Simulation summary

rhombohedral LaAlO3 (R-3c), N on O's site, net spin 0 μB at charge +3 and 1 μB at charge +2, in a metastable form at charge +3 by HSE (remark: a lower electronic state was found; one charge is never the lowest (negative U); the carrier changes its orbital on the way; one vibration describes it poorly; from an extrapolated curve; such barriers missed their lab check, and real ones can be far lower) => electron capture barrier Eb (classical, CCD, initial charge state q = +3) 0.03 eV
rutile TiO2 (P42/mnm), Mo on Ti's site, net spin 2 μB at charge 0 and 3 μB at charge -1, in a metastable form at charge 0 by DD-r2SCAN (remark: the carrier changes its orbital on the way; depends on the cell's size; the host also self-traps holes; from an extrapolated curve; such barriers missed their lab check, and real ones can be far lower) => hole capture barrier Eb (classical, CCD, initial charge state q = -1) 1.42 eV
GaN, arsenic-for-nitrogen substitution adjacent to a nitrogen vacancy defect, net spin moment: 0 μB for charge +3, 1 μB for charge +2, metastable defect configuration for charge +2 by HISS (remark: one charge is never the lowest (negative U); such barriers missed their lab check, and real ones can be far lower) => electron capture barrier Eb (classical, CCD, initial charge state q = +3) 1.48 eV, Marcus barrier height for electron trapping at the defect with charge +3 1.21 eV, hole capture barrier Eb (classical, CCD, initial charge state q = +2) 0.00 eV, Marcus activation energy for hole capture by the defect in charge state +2 0.00 eV
ceria (CeO2) (Fm-3m), vacancy of O, net spin 1 μB at charge +1 and 2 μB at charge 0 by HSE (remark: the carrier changes its orbital on the way; a real capture probably passes through an excited state; from an extrapolated curve; such barriers missed their lab check, and real ones can be far lower) => electron capture barrier Eb (classical, CCD, initial charge state q = +1) 0.00 eV, Marcus barrier height for electron trapping at the defect with charge +1 0.00 eV, hole capture barrier Eb (classical, CCD, initial charge state q = 0) 1.29 eV, Marcus activation energy for hole capture by the defect in charge state 0 1.69 eV
hafnon (HfSiO4), titanium-for-hafnium substitution, total magnetic moment 1 μB for q = +1 and 0 μB for q = 0 by HISS (remark: the carrier changes its orbital on the way; from an extrapolated curve; such barriers missed their lab check, and real ones can be far lower) => hole capture barrier Eb (classical, CCD, initial charge state q = 0) 0.18 eV, Marcus activation energy for hole capture by the defect in charge state 0 0.17 eV
4H-SiC (P63mc), scandium-for-silicon substitution adjacent to a carbon vacancy defect, hexagonal C site plus cubic (k) Si site, M(q = +1) = 0 μ_B, M(q = 0) = 1 μ_B by HSE (remark: from an extrapolated curve; such barriers missed their lab check, and real ones can be far lower) => electron capture barrier Eb (classical, CCD, initial charge state q = +1) 0.76 eV
hexagonal La2O3 (P-3m1), Fe on La's site, net spin 7 μB at charge +2 and 6 μB at charge +1 by DD-r2SCAN (remark: one vibration describes it poorly; the host also self-traps holes; from an extrapolated curve; such barriers missed their lab check, and real ones can be far lower) => hole capture barrier Eb (classical, CCD, initial charge state q = +1) 0.00 eV
m-HfO2, tungsten at an interstitial site, total magnetic moment 1 μB for q = +1 and 0 μB for q = 0 by r²SCAN (remark: the spin is unsure; the host also self-traps holes; such barriers missed their lab check, and real ones can be far lower) => hole capture barrier Eb (classical, CCD, initial charge state q = 0) 2.17 eV, Marcus activation energy for hole capture by the defect in charge state 0 2.49 eV
Si, substitutional aluminum adjacent to substitutional zinc, total magnetic moment 1 μB for q = 0 and 0 μB for q = -1 by DD-r2SCAN (remark: depends on the cell's size; from an extrapolated curve; such barriers missed their lab check, and real ones can be far lower) => electron capture barrier Eb (classical, CCD, initial charge state q = 0) 1.82 eV, hole capture barrier Eb (classical, CCD, initial charge state q = -1) 0.52 eV
cubic Y2O3 (Ia-3), bismuth-for-yttrium substitution, Y site surrounded by 6 O atoms averaging 2.28 Å away, m_tot(q = +2) = 0 μB, m_tot(q = +1) = 1 μB by DD-r2SCAN (remark: one charge is never the lowest (negative U); from an extrapolated curve; such barriers missed their lab check, and real ones can be far lower) => electron capture barrier Eb (classical, CCD, initial charge state q = +2) 1.56 eV
AlN, cobalt-for-aluminum substitution, total magnetic moment 3 μB for q = -1 and 2 μB for q = -2 by HISS (remark: such barriers missed their lab check, and real ones can be far lower) => electron capture barrier Eb (classical, CCD, initial charge state q = -1) 0.01 eV, Marcus barrier height for electron trapping at the defect with charge -1 0.01 eV
ZrHfO4 (Pc), sulfur-for-oxygen substitution, O site, CN = 2 Hf + 1 Zr, ⟨d⟩ = 2.11 Å, M = 0 μB (q = +2) and 1 μB (q = +1), metastable geometry for q = +1 by HSE (remark: a lower electronic state was found; one charge is never the lowest (negative U); the carrier changes its orbital on the way; one vibration describes it poorly; the host also self-traps holes; such barriers missed their lab check, and real ones can be far lower) => hole capture barrier Eb (classical, CCD, initial charge state q = +1) 0.01 eV, Marcus activation energy for hole capture by the defect in charge state +1 0.01 eV
quartz (SiO2) (P3221), fluorine-for-oxygen substitution adjacent to a magnesium-for-silicon substitution, total magnetic moment 1 μB for q = 0 and 0 μB for q = -1 by r²SCAN (remark: the carrier changes its orbital on the way; from an extrapolated curve; such barriers missed their lab check, and real ones can be far lower) => hole capture barrier Eb (classical, CCD, initial charge state q = -1) 0.15 eV
cubic Sc2O3 (Ia-3), nitrogen-for-oxygen substitution, net spin moment: 1 μB for charge +4, 2 μB for charge +3, metastable defect configuration for charge +3 by HSE (remark: it has rearranged away from the named sites; one charge is never the lowest (negative U); a lower electronic state was found; from an extrapolated curve; such barriers missed their lab check, and real ones can be far lower) => electron capture barrier Eb (classical, CCD, initial charge state q = +4) 0.41 eV
beta-Ga2O3 (C2/m), Re on Ga's site, on the Ga site with 6 O neighbours at a mean 2.00 Å, net spin 0 μB at charge +4 and 1 μB at charge +3, in a metastable form at charge +4 by DD-r2SCAN (remark: the carrier changes its orbital on the way; from an extrapolated curve; such barriers missed their lab check, and real ones can be far lower) => electron capture barrier Eb (classical, CCD, initial charge state q = +4) 2.35 eV
zincblende ZnS, nitrogen-for-sulfur substitution, total magnetic moment 0 μB for q = +1 and 1 μB for q = 0 by HISS (remark: it has rearranged away from the named sites; a lower electronic state was found; the carrier changes its orbital on the way; one vibration describes it poorly; such barriers missed their lab check, and real ones can be far lower) => hole capture barrier Eb (classical, CCD, initial charge state q = 0) 1.13 eV